{"compound": "GaAlNAs", "space_group": "P2221", "system": "+2% biaxial strain in the (010) plane", "method": "AM05", "remark": "doubtful: the average over energy may be far from the value at the Fermi level itself, and can even change the other way", "density of states within about 0.2 eV of the Fermi energy [states/eV per atom]": 0.167}
{"compound": "Sn2PtTe6", "space_group": "P-3m1", "method": "r2SCAN+rVV10", "remark": "doubtful", "density of states within about 0.2 eV of the Fermi energy [states/eV per atom]": 0.304}
{"compound": "La2RhCuC", "space_group": "P4/mmm", "system": "on the lattice of La2RhAuC", "method": "r²SCAN", "density of states within about 0.2 eV of the Fermi energy [states/eV per atom]": 0.413, "Drude plasma energy ħω_p averaged over directions [eV]": 3.847, "basal-plane Drude plasma energy ħω_p [eV]": 3.641, "Drude plasma frequency for light polarized along c [eV]": 4.229, "ρ_0λ averaged over transport directions [10⁻¹⁶ Ω m²]": 19.49, "ab-plane ρ × λ [10⁻¹⁶ Ω m²]": 21.08}
{"compound": "Al₃CuNi₂", "space_group": "P-3m1, No. 164", "method": "HSE12s", "density of states within about 0.2 eV of the Fermi energy [states/eV per atom]": 0.198}
{"compound": "LaMg₄Si₃", "space_group": "P4/mmm, No. 123", "system": "at the lattice parameters of Mg₄LaGa₃", "method": "HISS", "density of states within about 0.2 eV of the Fermi energy [states/eV per atom]": 0.237}
{"compound": "AlSb (aluminum antimonide)", "space_group": "P6₃/mmc, No. 194", "system": "biaxially strained by +2% in the (0001) plane, cell otherwise fixed", "method": "GGA-PBEsol", "density of states within about 0.2 eV of the Fermi energy [states/eV per atom]": 0.400, "⟨v_F⟩ [10⁵ m/s]": 8.090, "average of the two in-plane principal stresses (tension taken as positive) [GPa]": 2.636}
{"compound": "Eu2PdCuP2", "space_group": "P-6m2", "system": "on the lattice of Ca2PdCuP2", "method": "PBEsol+SOC", "density of states within about 0.2 eV of the Fermi energy [states/eV per atom]": 1.906, "maximum local spin moment [Bohr magnetons]": 6.421, "maximum magnitude of the site-projected orbital moment [Bohr magnetons]": 0.489}
{"compound": "BaGa₂GeMn", "space_group": "P4/mmm, No. 123", "system": "+2.4% (100) biaxial strain", "method": "HSE", "density of states within about 0.2 eV of the Fermi energy [states/eV per atom]": 0.315, "strain-induced change in total energy [meV atom⁻¹]": 15.93, "average of the two in-plane principal stresses (tension taken as positive) [GPa]": 4.882}
{"compound": "AuHfMgZn", "space_group": "F-43m, No. 216", "method": "MS-PBEl", "density of states within about 0.2 eV of the Fermi energy [states/eV per atom]": 0.354, "⟨v_F⟩ [10⁵ m/s]": 6.977}
{"compound": "CaHfPt₂", "space_group": "P4/mmm, No. 123", "system": "at the lattice parameters of CaHfNi₂", "method": "GGA-PBEsol", "density of states within about 0.2 eV of the Fermi energy [states/eV per atom]": 0.488, "⟨v_F⟩ [10⁵ m/s]": 6.475, "Drude plasma energy ħω_p averaged over directions [eV]": 6.047, "basal-plane Drude plasma energy ħω_p [eV]": 6.152, "Drude plasma frequency for light polarized along c [eV]": 5.832, "ρ_0λ averaged over transport directions [10⁻¹⁶ Ω m²]": 10.09}
{"compound": "CuIrSrZn", "space_group": "R3m, No. 160", "system": "-1% strain applied along the [1-100] axis", "method": "r2SCAN+SOC", "density of states within about 0.2 eV of the Fermi energy [states/eV per atom]": 0.422, "⟨v_F⟩ [10⁵ m/s]": 4.749, "strain-induced change in total energy [meV atom⁻¹]": 0.962, "longitudinal stress in uniaxial tension (+) or compression (−) [GPa]": -1.428}
{"compound": "CaCuO2", "space_group": "P4/mmm", "system": "+1.6% biaxial strain in the (110) plane", "method": "r²SCAN", "density of states within about 0.2 eV of the Fermi energy [states/eV per atom]": 0.173, "⟨v_F⟩ [10⁵ m/s]": 6.806, "Drude plasma energy ħω_p averaged over directions [eV]": 4.298, "ρ_0λ averaged over transport directions [10⁻¹⁶ Ω m²]": 18.89, "strain-induced change in total energy [meV atom⁻¹]": 5.224, "average of the two in-plane principal stresses (tension taken as positive) [GPa]": 4.389}
{"compound": "Ga4N3As", "space_group": "Pmm2", "method": "DFT-LDA", "density of states within about 0.2 eV of the Fermi energy [states/eV per atom]": 0.094}
{"compound": "N₃Ti₂Zr₄", "space_group": "Cm, No. 8", "system": "at the lattice parameters of Ti₂Nb₄N₃", "method": "r²SCAN", "density of states within about 0.2 eV of the Fermi energy [states/eV per atom]": 0.724}
{"compound": "Co₂YZn", "space_group": "R3m, No. 160", "method": "r²SCAN", "density of states within about 0.2 eV of the Fermi energy [states/eV per atom]": 0.438, "⟨v_F⟩ [10⁵ m/s]": 4.329, "spin polarisation near the Fermi level [%]": 28.94, "maximum local spin moment [Bohr magnetons]": 1.768}
{"compound": "CuGe₂La₂Pd", "space_group": "P-6m2, No. 187", "system": "pressurized to 6 GPa", "method": "optPBE-vdW", "density of states within about 0.2 eV of the Fermi energy [states/eV per atom]": 0.746}